Calculated properties

PBE predicts that InGa3Al2P2As4 (P1) (remark: doubtful: it includes the strain energy of another functional's geometry) has an energy of mixing from In2AlPAs2 and Ga2AlPAs2 in the Cm structure of 6.375 meV/atom.